First-principles data

Compound & Space group & Theory & Result \\
\hline
HfIr$_{3}$ & Pm$\bar{3}$m, #221 & r²SCAN & Poisson's ratio ν$_{H}$ in the Hill approximation 0.265; v$_{L}$ (polycrystal) 5.092 km/s; aggregate shear-wave velocity V$_{S}$ 2.879 km/s; Θ$_{D}$ (elastic) 383.8 K \\
CaYAuSn & F$\bar{4}$3m, #216 & HSE & Poisson's ratio ν$_{H}$ in the Hill approximation 0.275 \\
Co$_{2}$NiPt$_{2}$ & Amm2, #38 & r²SCAN & Poisson's ratio ν$_{H}$ in the Hill approximation 0.327; v$_{L}$ (polycrystal) 4.858 km/s; aggregate shear-wave velocity V$_{S}$ 2.462 km/s; Θ$_{D}$ (elastic) 351.2 K \\
ZrAu$_{4}$ & I4/mmm, #139 & GGA-PBEsol & Poisson's ratio ν$_{H}$ in the Hill approximation 0.422 \\